Simulation summary

Within PET-OMat-S (machine-learned potential), NiPt2Cu5 (Pmmm, No. 47) is found to have a polycrystalline shear modulus in the Voigt-Reuss-Hill approximation of 59.10 GPa, a VRH Young's modulus of 159.2 GPa, a ν_VRH of 0.347, a speed of sound (longitudinal, polycrystalline) of 4.503 km/s, a transverse elastic wave velocity in the polycrystal of 2.180 km/s and a Debye temperature ΘD from the average sound velocity of 311.9 K.
Within r²SCAN+D3(BJ), Hf2VS2Se4 (Cm, No. 8) (-1% (001) biaxial strain) is found to have a calculated energy band gap of 0.00 eV.
Within PBEsol+DMFT, MgTiH6 (R-3, No. 148) is found to have a calculated energy band gap of 0.00 eV.
Within r²SCAN+D3(BJ), C6HF2N3O6 (C2) is found to have an E_form of -0.28 eV per atom.
Within DFT-PBEsol, ordered In0.5Ga0.5As (P3m1, No. 156) is found to have a softest optical mode frequency at q = 0 (negative if unstable) of 42.83 cm-1.
A sheet of SnGeS2Se2 was studied in DFT-PBEsol, where its E_vac − E_VBM equals 6.03 eV.
Within DFT-HSE06, In3AlN2As2 (P3m1, No. 156) is found to have an atomic volume of 19.9 Å3/atom.
Y2CoNi (P4/mmm, No. 123) was studied in LDA (VWN), where its electronic density of states near the Fermi level (within about 0.2 eV) equals 0.704 states/eV per atom, its Fermi-surface average of vF equals 3.983 10⁵ m/s, its spin polarisation in the vicinity of the Fermi level equals -7.01 % and its largest local spin magnetic moment μ_spin equals 0.546 Bohr magnetons.